First-principles data

At the HSE06 hybrid DFT level, ZrSi2 (Cmcm) (remark: not checked against measurements) shows a total Fermi surface area, summed over both spins of 12.7 Å⁻², an average Fermi velocity of 7.64 ×10⁵ m/s and a density of states at the Fermi level of 0.185 states/(eV atom).
At the r2SCAN + SOC level, Ta3B2 (P4/mbm, no. 127) (remark: not checked against measurements) shows a total Fermi surface area, summed over both spins of 19.7 Å⁻², an average Fermi velocity of 6.65 ×10⁵ m/s and a density of states at the Fermi level of 0.253 states/(eV atom).
At the r2SCAN + SOC level, C15 Al2Sc (Fd-3m) (remark: not checked against measurements) shows a total Fermi surface area, summed over both spins of 22.1 Å⁻², an average Fermi velocity of 4.92 ×10⁵ m/s and a density of states at the Fermi level of 0.560 states/(eV atom).
At the DFT (PBEsol) level, CaCu2Ge2 (I4/mmm) (remark: not checked against measurements) shows a total Fermi surface area, summed over both spins of 25.1 Å⁻², an average Fermi velocity of 9.04 ×10⁵ m/s and a density of states at the Fermi level of 0.298 states/(eV atom).
According to LAK, full-Heusler Au2ScAl (remark: not checked against measurements; the lattice has imaginary phonons at 295 K in one or more functionals) has a total Fermi surface area, summed over both spins of 28.9 Å⁻², an average Fermi velocity of 8.45 ×10⁵ m/s and a density of states at the Fermi level of 0.438 states/(eV atom).
At the HSE06 hybrid DFT level, CaNi2Si (P63/mmc) (remark: not checked against measurements) shows a total Fermi surface area, summed over both spins of 29.6 Å⁻², an average Fermi velocity of 8.03 ×10⁵ m/s and a density of states at the Fermi level of 0.411 states/(eV atom).
At the TASK level, CaCu5 (P6/mmm, no. 191) (remark: not checked against measurements) shows a total Fermi surface area, summed over both spins of 30.7 Å⁻², an average Fermi velocity of 9.03 ×10⁵ m/s and a density of states at the Fermi level of 0.336 states/(eV atom).
According to RPBE, hexagonal TaSi2 (remark: not checked against measurements) has a total Fermi surface area, summed over both spins of 15.4 Å⁻², an average Fermi velocity of 4.91 ×10⁵ m/s and a density of states at the Fermi level of 0.347 states/(eV atom).
According to RPBE, ScNi (Pm-3m, no. 221) (remark: not checked against measurements) has a total Fermi surface area, summed over both spins of 41.0 Å⁻², an average Fermi velocity of 5.85 ×10⁵ m/s and a density of states at the Fermi level of 0.720 states/(eV atom).
At the HSE06 hybrid DFT level, CaAg2Ge2 (I4/mmm, no. 139) (remark: not checked against measurements) shows a total Fermi surface area, summed over both spins of 19.4 Å⁻², an average Fermi velocity of 10.4 ×10⁵ m/s and a density of states at the Fermi level of 0.242 states/(eV atom).
According to r2SCAN meta-GGA, ScCu2Si2 (I4/mmm, no. 139) (remark: not checked against measurements) has a total Fermi surface area, summed over both spins of 16.6 Å⁻², an average Fermi velocity of 7.74 ×10⁵ m/s and a density of states at the Fermi level of 0.202 states/(eV atom).
At the DFT (PBEsol) level, SrCu2Ga (R-3m) (remark: not checked against measurements) shows a total Fermi surface area, summed over both spins of 25.4 Å⁻², an average Fermi velocity of 8.32 ×10⁵ m/s and a density of states at the Fermi level of 0.475 states/(eV atom).
At the DFT (PBEsol) level, Ni2ZnGe (Fm-3m) (remark: not checked against measurements) shows a total Fermi surface area, summed over both spins of 42.7 Å⁻², an average Fermi velocity of 6.71 ×10⁵ m/s and a density of states at the Fermi level of 0.463 states/(eV atom).
At the r2SCAN + SOC level, α-YC2 (remark: not checked against measurements) shows a total Fermi surface area, summed over both spins of 28.6 Å⁻², an average Fermi velocity of 10.5 ×10⁵ m/s and a density of states at the Fermi level of 0.247 states/(eV atom).
According to DFT (PBEsol), auricupride (Cu3Au) (remark: not checked against measurements) has a total Fermi surface area, summed over both spins of 32.2 Å⁻², an average Fermi velocity of 10.2 ×10⁵ m/s and a density of states at the Fermi level of 0.279 states/(eV atom).
According to r2SCAN meta-GGA, half-Heusler MgPtSb (remark: not checked against measurements) has a total Fermi surface area, summed over both spins of 26.6 Å⁻², an average Fermi velocity of 9.25 ×10⁵ m/s and a density of states at the Fermi level of 0.400 states/(eV atom).
According to r2SCAN + SOC, Al5W (P6322) (remark: not checked against measurements) has a total Fermi surface area, summed over both spins of 12.4 Å⁻², an average Fermi velocity of 8.10 ×10⁵ m/s and a density of states at the Fermi level of 0.153 states/(eV atom).
According to r2SCAN + SOC, LiB (P63/mmc) (remark: not checked against measurements; the lattice has imaginary phonons at 295 K in one or more functionals) has a total Fermi surface area, summed over both spins of 17.4 Å⁻², an average Fermi velocity of 8.58 ×10⁵ m/s and a density of states at the Fermi level of 0.177 states/(eV atom).
According to LAK, C15 Al2Ca (Fd-3m) (remark: not checked against measurements) has a total Fermi surface area, summed over both spins of 26.1 Å⁻², an average Fermi velocity of 8.85 ×10⁵ m/s and a density of states at the Fermi level of 0.399 states/(eV atom).
According to RPBE, hexagonal Laves phase ReBe2 (remark: not checked against measurements) has a total Fermi surface area, summed over both spins of 31.5 Å⁻², an average Fermi velocity of 5.96 ×10⁵ m/s and a density of states at the Fermi level of 0.362 states/(eV atom).
According to DFT (PBEsol), Cu (Fm-3m, no. 225) (remark: not checked against measurements) has a total Fermi surface area, summed over both spins of 46.9 Å⁻², an average Fermi velocity of 11.0 ×10⁵ m/s and a density of states at the Fermi level of 0.299 states/(eV atom).
According to r2SCAN meta-GGA, B2 ScPd (remark: not checked against measurements) has a total Fermi surface area, summed over both spins of 38.9 Å⁻², an average Fermi velocity of 7.36 ×10⁵ m/s and a density of states at the Fermi level of 0.600 states/(eV atom).
At the LAK level, beta-brass (CuZn) (Pm-3m, no. 221) (remark: not checked against measurements) shows a total Fermi surface area, summed over both spins of 42.5 Å⁻², an average Fermi velocity of 14.1 ×10⁵ m/s and a density of states at the Fermi level of 0.234 states/(eV atom).
At the RPBE level, Ni2ZrAl (Fm-3m, no. 225) (remark: not checked against measurements; the lattice has imaginary phonons at 295 K in one or more functionals) shows a total Fermi surface area, summed over both spins of 31.4 Å⁻², an average Fermi velocity of 3.76 ×10⁵ m/s and a density of states at the Fermi level of 0.837 states/(eV atom).
According to DFT (PBEsol), LiPtGa2 (Fm-3m, no. 225) (remark: not checked against measurements) has a total Fermi surface area, summed over both spins of 27.7 Å⁻², an average Fermi velocity of 11.6 ×10⁵ m/s and a density of states at the Fermi level of 0.218 states/(eV atom).
At the RPBE level, LiIrAl2 (Fm-3m) (remark: not checked against measurements) shows a total Fermi surface area, summed over both spins of 35.2 Å⁻², an average Fermi velocity of 8.53 ×10⁵ m/s and a density of states at the Fermi level of 0.397 states/(eV atom).
At the r2SCAN + SOC level, ZrP (Fm-3m) (remark: not checked against measurements) shows a total Fermi surface area, summed over both spins of 32.1 Å⁻², an average Fermi velocity of 8.67 ×10⁵ m/s and a density of states at the Fermi level of 0.455 states/(eV atom).
At the r2SCAN + SOC level, Pd5ZnP (P4/mmm, no. 123) (remark: not checked against measurements) shows a total Fermi surface area, summed over both spins of 19.9 Å⁻², an average Fermi velocity of 6.65 ×10⁵ m/s and a density of states at the Fermi level of 0.292 states/(eV atom).
At the LAK level, LaPd2Si2 (I4/mmm, no. 139) (remark: not checked against measurements) shows a total Fermi surface area, summed over both spins of 25.0 Å⁻², an average Fermi velocity of 7.00 ×10⁵ m/s and a density of states at the Fermi level of 0.425 states/(eV atom).
According to DFT (PBEsol), fluorite-type PtAl2 (remark: not checked against measurements) has a total Fermi surface area, summed over both spins of 37.5 Å⁻², an average Fermi velocity of 10.7 ×10⁵ m/s and a density of states at the Fermi level of 0.394 states/(eV atom).
According to RPBE, β-PdZn (P4/mmm, no. 123) (remark: not checked against measurements) has a total Fermi surface area, summed over both spins of 26.7 Å⁻², an average Fermi velocity of 11.4 ×10⁵ m/s and a density of states at the Fermi level of 0.223 states/(eV atom).
At the RPBE level, NiAs-type NiBi (P63/mmc, no. 194) (remark: not checked against measurements) shows a total Fermi surface area, summed over both spins of 33.5 Å⁻², an average Fermi velocity of 7.06 ×10⁵ m/s and a density of states at the Fermi level of 0.729 states/(eV atom).